DFT results

crystal; symmetry; method; reflectance at 589 nm [%]; refractive index n (λ = 589 nm); absorption index k at 589 nm; refractive index n (λ = 193 nm); absorption index k at 193 nm
PtCo₈; I4/mmm; PBEsol; 67.90; 2.926; 4.588; 1.263; 1.941